Computed values

| Compound | Space group | Case | Functional | Remark | Result |
|---|---|---|---|---|---|
| w-aluminum nitride | - | vacancy–boron complex (Vac_{Al}–B_{Al}), charge -1, spin 1, about C1 symmetry, nucleus: N with 1 B at 1.59 Å and 2 Al at 1.94 to 1.95 Å, with the most spin | r2SCAN on HSE06 geometries | in a test radical the isotropic part was over 25% off the all-electron value | a_iso(¹⁴N) 26.6 MHz; axial part b of the ¹⁴N hyperfine interaction (A∥ = a_iso + 2b) 18.6 MHz |
| wurtzite gallium nitride | - | beryllium–lithium complex (Be_{i}–Li_{Ga}), charge +1, spin 1/2, about Cs symmetry, nucleus: N with 4 Ga at 1.94 to 1.95 Å, 2.97 Å from the atom with the most spin, mean of 2 alike | DD-PBE0 on HSE06 geometries | - | a_iso(¹⁴N) 2.89 MHz; axial part b of the ¹⁴N hyperfine interaction (A∥ = a_iso + 2b) 3.01 MHz; ¹⁴N NQCC 0.29 MHz; local spin population from Voronoi analysis 0.053 electrons |
| h-boron nitride | P63/mmc, no. 194 | vacancy–silicon complex (Vac_{B}–Si_{B}), at the measured lattice, charge -3, spin 1/2, about C1 symmetry, nucleus: N with 2 B at 1.44 to 1.57 Å and 1 Si at 1.69 Å, part of the defect, 1.69 Å from the atom with the most spin | HSE | - | a_iso(¹⁴N) 24.8 MHz; axial part b of the ¹⁴N hyperfine interaction (A∥ = a_iso + 2b) 4.30 MHz; ¹⁴N NQCC -3.32 MHz; nuclear quadrupole coupling asymmetry η 0.43; local spin population from Voronoi analysis 0.075 electrons; integrated s spin density inside the atomic PAW sphere 0.009 electrons |
| Si2N2O | Cmc21 | B on Si's site next to P on Si's site, charge +1, spin 1/2, about C1 symmetry, nucleus: N with 1 B at 1.66 Å and 2 Si at 1.81 to 1.82 Å, with the most spin | PBEsol on HSE06 geometries | not fully relaxed | a_iso(¹⁴N) 15.0 MHz; axial part b of the ¹⁴N hyperfine interaction (A∥ = a_iso + 2b) 24.8 MHz; ¹⁴N NQCC 1.46 MHz; local spin population from Voronoi analysis 0.523 electrons |
| sapphire (alumina) | - | nitrogen–magnesium complex (N_{O}–Mg_{Al}), charge +3, spin 1/2, about C1 symmetry, nucleus: N with 2 O at 1.34 to 1.35 Å and 1 Mg at 2.11 Å, part of the defect and with the most spin | r2SCAN on HSE06 geometries | in a test radical the isotropic part was over 25% off the all-electron value | a_iso(¹⁴N) 56.8 MHz; axial part b of the ¹⁴N hyperfine interaction (A∥ = a_iso + 2b) 40.6 MHz |
| alpha-quartz GeO2 | P3121 | N on O's site next to Y on Ge's site, charge 0, spin 1, about C1 symmetry, nucleus: N with 1 Ge at 1.87 Å and 1 Y at 2.56 Å, part of the defect and with the most spin | DD-PBE0 on HSE06 geometries | - | a_iso(¹⁴N) 19.3 MHz; axial part b of the ¹⁴N hyperfine interaction (A∥ = a_iso + 2b) -22.3 MHz; ¹⁴N NQCC -3.80 MHz; local spin population from Voronoi analysis 1.889 electrons |
| beta-silicon nitride | - | silicon–hafnium complex (Si_{N}–Hf_{Si}), charge -2, spin 1/2, on the N site with 3 Si at a mean 1.74 Å, about C1 symmetry, nucleus: N with 3 Si at 1.70 to 1.83 Å, 2.73 Å from the atom with the most spin | r2SCAN on HSE06 geometries | in a test radical the isotropic part was over 25% off the all-electron value | a_iso(¹⁴N) 3.18 MHz; axial part b of the ¹⁴N hyperfine interaction (A∥ = a_iso + 2b) 1.49 MHz |
| bixbyite indium oxide | Ia-3, no. 206 | nitrogen–gallium complex (N_{O}–Ga_{In}), charge +2, spin 1/2, on the In site with 6 O at a mean 2.19 Å, about C1 symmetry, nucleus: N with 1 O at 1.36 Å, 1 Ga at 1.92 Å and 1 In at 2.54 Å, part of the defect and with the most spin | HSE | - | a_iso(¹⁴N) 31.2 MHz; axial part b of the ¹⁴N hyperfine interaction (A∥ = a_iso + 2b) 35.9 MHz; ¹⁴N NQCC -5.07 MHz; nuclear quadrupole coupling asymmetry η 0.68; local spin population from Voronoi analysis 0.713 electrons; integrated s spin density inside the atomic PAW sphere 0.020 electrons |
| monoclinic zirconia | - | nitrogen–chlorine complex (N_{O}–Cl_{O}), charge +3, spin 1/2, on the O site with 3 Zr at a mean 2.09 Å and the O site with 3 Zr at a mean 2.09 Å, about C1 symmetry, nucleus: N with 1 O at 1.37 Å and 2 Zr at 2.15 to 2.26 Å, part of the defect and with the most spin | r2SCAN on HSE06 geometries | in a test radical the isotropic part was over 25% off the all-electron value | a_iso(¹⁴N) 55.9 MHz; axial part b of the ¹⁴N hyperfine interaction (A∥ = a_iso + 2b) 39.5 MHz |
| diamond-cubic germanium | Fd-3m, no. 227 | nitrogen–gallium complex (N_{Ge}–Ga_{Ge}), at the measured lattice, charge -1, spin 1/2, about C3v symmetry, nucleus: N with 3 Ge at 2.08 Å and 1 Ga at 2.14 Å, part of the defect, 2.08 Å from the atom with the most spin | DD-PBE0 on HSE06 geometries | the cell is far too small for this state; sensitive to the k-mesh | a_iso(¹⁴N) 114 MHz; axial part b of the ¹⁴N hyperfine interaction (A∥ = a_iso + 2b) 0.85 MHz; ¹⁴N NQCC -1.17 MHz; local spin population from Voronoi analysis 0.058 electrons |
| ZrSiO4 | I41/amd | N on O's site next to N on O's site, charge +1, spin 1/2, about C1 symmetry, nucleus: N with 1 N at 1.36 Å, 1 Si at 1.78 Å and 1 Zr at 2.16 Å, part of the defect and with the most spin | r2SCAN on HSE06 geometries | a lower, rearranged state exists; in a test radical the isotropic part was over 25% off the all-electron value | a_iso(¹⁴N) 44.0 MHz; axial part b of the ¹⁴N hyperfine interaction (A∥ = a_iso + 2b) 30.7 MHz |